HSE gives a phosphorus substitutional on sulfur (P_{S}) in Li2PbSnS2Se2 (space group C2) (on 1 of 8 sublattice sites) a substitution energy E_sub of 2.6 eV.
DFT-LDA gives a (110) slab of Sc3In2Te6 (space group C2/m) (t_film = 11.9 Å) an E_vac − E_CBM of 4.9 eV.
r²SCAN gives a tantalum substitutional on niobium (Ta_{Nb}) in NbMoAl6 (space group C2/m) (on 1 of 4 sublattice sites) a unit-cell parameter a of 9.221 Å, a lattice constant b of 3.885 Å, a lattice parameter c of 7.503 Å, an average distance from the impurity site to the 12 nearest atoms of 2.809 Å and a change in cell volume per atom of -0.068 %.
r²SCAN gives a tantalum substitutional on hafnium (Ta_{Hf}) in HfPd2Ag (space group P4/mmm) (on 1 of 8 sublattice sites) a unit-cell parameter a of 3.405 Å, a lattice parameter c of 5.787 Å, an average distance from the impurity site to the 10 nearest atoms of 2.785 Å and a change in cell volume per atom of -0.510 %.
PET-MAD-S 1.6 (machine-learned potential) gives a tin substitutional on indium (Sn_{In}) in PdZnIn4 (space group P4/mmm) (on 1 of 16 sublattice sites) a substitution energy E_sub of 0.1 eV.
rVV10 gives a silicon substitutional on arsenic (Si_{As}) in AsP (space group P2_1/m) (on 1 of 16 sublattice sites) a density of states within about 0.4 eV of the Fermi energy of 0.156 states/eV per atom.
GGA-PBEsol predicts that a neutral Sn vacancy (13-fold site) in Yb2Au3Sn2 (space group C2/m) (42-atom cell, from the pure elements) has a ΔE_f of 1.5 eV.
GGA-PBEsol gives RuRh3 (space group P4/mmm) a formation energy per atom of 0.0 eV per atom.
AM05 predicts that a neutral vanadium vacancy defect (Va_{V}) in RbVN2 (space group Fd-3m) (simulation box of 32 atoms) (remark: doubtful) has a total spin moment m_s of the cell of 0.330 μ_B and a largest atomic spin magnetic moment of 0.033 μ_B.
PET-OMat-S (machine-learned potential) gives Rb2Mg2BiAs (space group Imma) a formation energy per atom of -0.5 eV per atom.
r²SCAN predicts that the (001) surface of V2MoO6 (space group P42/mnm) (8.2 Å film) has a surface energy of 1.3 J/m2.
r2SCAN+D3(BJ) predicts that an arsenic substitutional on sulfur (As_{S}) (site 5 of 8) in ordered Mg0.375Zn0.625S (space group P3m1) (on 1 of 24 sublattice sites) (remark: doubtful: it includes the strain energy of another functional's geometry) has a substitution energy E_sub of 3.9 eV.
r²SCAN predicts that a (100) slab of ScAlGe (space group Cmcm) (t_film = 5.9 Å) has a nearest-neighbor distance averaged over all atoms of 2.708 Å, a z_max − z_min of the slab's atomic positions of 4.016 Å and a shortest nearest-neighbor distance of 2.658 Å.
PET-OMat-S (machine-learned potential) gives Fe2Ga (space group P2_1/m) a cell volume per atom of 12 A^3/atom.
HSE predicts that neutral antisite phosphorus on the gallium sublattice (P_{Ga}) (site 1 of 3) in In4Ga3P3As4 (space group Cm) (42-atom simulation cell, with respect to the elemental phases) (remark: doubtful: it includes the strain energy of another functional's geometry) has a ΔE_f of 2.7 eV.
GGA-PBEsol predicts that Si substituting for Nb (next to 5 Au and 9 Nb) in Nb3Au2 (space group I4/mmm) (3.7% Si) has a density of states within about 0.4 eV of the Fermi energy of 0.641 states/eV per atom.